Computed values

Formula	Space group	Functional	Result
Sr2YPd4Sb3	P-4m2	r2SCAN	nearest neighbours (Pd–Sb) 2.64 Å; nearest neighbours (Y–Pd) 2.82 Å; nearest neighbours (Sr–Sb) 3.42 Å
KPdHCl6	P-1	r2SCAN+rVV10	nearest neighbours (H–Cl) 1.56 Å; nearest neighbours (Pd–Cl) 2.33 Å; nearest neighbours (K–Cl) 3.28 Å
MoZnMg2N4	#121	r2SCAN	nearest neighbours (Mo–N) 1.86 Å; nearest neighbours (Zn–N) 2.06 Å; nearest neighbours (Mg–N) 2.07 Å
Ni9Co7	#221	r2SCAN	nearest neighbours (Co–Ni) 2.41 Å; nearest neighbours (Ni–Ni) 2.43 Å
Ga3CoMg	#62	r2SCAN	nearest neighbours (Co–Ga) 2.34 Å; nearest neighbours (Mg–Co) 2.78 Å
C18H32CdN6O6S2	P-1	r2SCAN+rVV10	nearest neighbours (N–H) 1.01 Å; nearest neighbours (H–C) 1.08 Å; nearest neighbours (C–C) 1.37 Å; nearest neighbours (O–S) 1.46 Å; nearest neighbours (N–Cd) 2.38 Å
PdVTe6	P-1	r2SCAN+rVV10	nearest neighbours (V–Te) 2.64 Å; nearest neighbours (Pd–Te) 2.73 Å
Ga6ZnSc	#65	r2SCAN	nearest neighbours (Zn–Ga) 2.54 Å; nearest neighbours (Ga–Ga) 2.60 Å; nearest neighbours (Sc–Ga) 2.86 Å